Computed values

Formula & Case & Functional & Remark & Result \\
\hline
reaction Al(CH3)2(Cp)* → Al(CH3)2* + (Cp)* on Al-terminated RuAl(100) & - & harmonic transition-state theory on RPBE//rev-vdW-DF2 & - & log10 k_fwd (s⁻¹) at 200 °C 12.2; log10 k_fwd (s⁻¹) at 300 °C 12.5; log10 k_fwd (s⁻¹) at 400 °C 12.6; log₁₀(k_−1/s⁻¹), reverse step, per site with θ = 1 for each reacting adsorbate, T = 300 °C 9.5; log10 of the reactive sticking coefficient at 300 °C -5.3 \\
reaction of adsorbed NH3 with adsorbed Cl to give adsorbed NH2 and adsorbed HCl on Ni-terminated δ-Ni2Si(100), indexed with b < a < c & - & harmonic transition-state theory on rev-vdW-DF2 & this method missed its lab check on barriers & log10 of the forward reaction rate per site in s⁻¹ at unit coverages and 200 °C -1.3; log10 of the forward reaction rate per site in s⁻¹ at unit coverages and 300 °C 1.0; log10 of the forward reaction rate per site in s⁻¹ at unit coverages and 400 °C 2.6; log₁₀(k_−1/s⁻¹), reverse step, per site with θ = 1 for each reacting adsorbate, T = 300 °C 10.8 \\
(CH3)2NNH2(a) → N(CH3)2(a) + NH2(a) on fluorine-precovered iridium (111) at 11.6 F nm⁻² & A = 1.03 nm² & harmonic transition-state theory on RPBE//rev-vdW-DF2 & may be too fast, as any rise to the separated fragments isn't counted & log10 k_fwd (s⁻¹) at 200 °C 5.7; log10 k_fwd (s⁻¹) at 300 °C 7.1; log10 k_fwd (s⁻¹) at 400 °C 8.1 \\
the reaction AlH(N(CH3)2)2* → AlH(N(CH3)2)* + N(CH3)2* on Al/Ni-terminated NiAl(110) & - & harmonic transition-state theory on optB88-vdW//rev-vdW-DF2 & the same calculation in rev-vdW-DF2 missed its lab check on barriers & log10 k_fwd (s⁻¹) at 200 °C 1.6; log10 k_fwd (s⁻¹) at 300 °C 3.8; log10 k_fwd (s⁻¹) at 400 °C 5.3; log₁₀(k_−1/s⁻¹), reverse step, per site with θ = 1 for each reacting adsorbate, T = 300 °C 8.6; log10 of the reactive sticking coefficient at 300 °C 0.0 \\
Cl-transfer step from adsorbed BH2Cl to the Ni(111) surface, BH2Cl* → BH2* + Cl* & - & harmonic transition-state theory on RPBE//rev-vdW-DF2 & - & log10 k_fwd (s⁻¹) at 200 °C 9.7; log10 k_fwd (s⁻¹) at 300 °C 10.3; log10 k_fwd (s⁻¹) at 400 °C 10.7; log₁₀(k_−1/s⁻¹), reverse step, per site with θ = 1 for each reacting adsorbate, T = 300 °C 7.5; log10 of the reactive sticking coefficient at 300 °C 0.0 \\
*CH2NH2 → *CH2NH + *H on the Hf/N-terminated HfN(100) facet & - & harmonic transition-state theory on r²SCAN+rVV10//rev-vdW-DF2 & the same calculation in rev-vdW-DF2 missed its lab check on barriers; the program warned about an electronic state; the barrier may be too low, as DFT didn't follow the whole path & log10 k_fwd (s⁻¹) at 200 °C 1.9; log10 k_fwd (s⁻¹) at 300 °C 3.8; log10 k_fwd (s⁻¹) at 400 °C 5.1; log₁₀(k_−1/s⁻¹), reverse step, per site with θ = 1 for each reacting adsorbate, T = 300 °C -1.3 \\
elementary step RuO(CH2CHCHCH2)* + * → RuO* + CH2CHCHCH2* on Ru(0001) & - & harmonic transition-state theory on rev-vdW-DF2 & this method missed its lab check on barriers & log10 k_fwd (s⁻¹) at 200 °C 6.6; log10 k_fwd (s⁻¹) at 300 °C 7.8; log10 k_fwd (s⁻¹) at 400 °C 8.6; log₁₀(k_−1/s⁻¹), reverse step, per site with θ = 1 for each reacting adsorbate, T = 300 °C 7.7 \\
formation of C2H6* and Zn* from Zn(C2H5)* and H* on Rh(111) & - & harmonic transition-state theory on rev-vdW-DF2 & this method missed its lab check on barriers; a lower path, on which other bonds change too, may exist & log10 of the forward reaction rate per site in s⁻¹ at unit coverages and 200 °C 0.5; log10 of the forward reaction rate per site in s⁻¹ at unit coverages and 300 °C 2.6; log10 of the forward reaction rate per site in s⁻¹ at unit coverages and 400 °C 4.1; log₁₀(k_−1/s⁻¹), reverse step, per site with θ = 1 for each reacting adsorbate, T = 300 °C 1.4 \\
CH3NC(CH3)NCH2(ads) → CH3CNCH3(ads) + CH2N(ads) on Al-terminated theta-CuAl2(001) & - & harmonic transition-state theory on optB88-vdW//rev-vdW-DF2 & the same calculation in rev-vdW-DF2 missed its lab check on barriers & log10 k_fwd (s⁻¹) at 200 °C 3.9; log10 k_fwd (s⁻¹) at 300 °C 5.4; log10 k_fwd (s⁻¹) at 400 °C 6.5; log₁₀(k_−1/s⁻¹), reverse step, per site with θ = 1 for each reacting adsorbate, T = 300 °C 3.9; log10 of the reactive sticking coefficient at 300 °C 0.0 \\
reaction Al(MeCp)* → Al* + (MeCp)* on Al/Sc-terminated Al3Sc(111) & - & harmonic transition-state theory on RPBE//rev-vdW-DF2 & DFT didn't follow the whole path & log10 k_fwd (s⁻¹) at 200 °C 4.2; log10 k_fwd (s⁻¹) at 300 °C 5.5; log10 k_fwd (s⁻¹) at 400 °C 6.4; log₁₀(k_−1/s⁻¹), reverse step, per site with θ = 1 for each reacting adsorbate, T = 300 °C 7.0; log10 of the reactive sticking coefficient at 300 °C -1.1 \\
MoI3_ads → MoI2_ads + I_ads on silicon-terminated tetragonal MoSi2(112) & - & harmonic transition-state theory on r²SCAN+rVV10//rev-vdW-DF2 & the same calculation in rev-vdW-DF2 missed its lab check on barriers & log10 k_fwd (s⁻¹) at 200 °C 12.1; log10 k_fwd (s⁻¹) at 300 °C 12.2; log10 k_fwd (s⁻¹) at 400 °C 12.2; log₁₀(k_−1/s⁻¹), reverse step, per site with θ = 1 for each reacting adsorbate, T = 300 °C 9.3 \\
the reaction Al(CH3CH(CH2)CH3)2(acac)* → Al(CH3CH(CH2)CH3)(acac)* + CH3CH(CH2)CH3* on Al/Co-terminated CoAl(110) & acac: acetylacetonate & harmonic transition-state theory on rev-vdW-DF2 & this method missed its lab check on barriers; the program warned about an electronic state; an earlier saddle may be higher & log10 k_fwd (s⁻¹) at 200 °C 5.0; log10 k_fwd (s⁻¹) at 300 °C 6.3; log10 k_fwd (s⁻¹) at 400 °C 7.3; log₁₀(k_−1/s⁻¹), reverse step, per site with θ = 1 for each reacting adsorbate, T = 300 °C -1.3; log10 of the reactive sticking coefficient at 300 °C 0.0 \\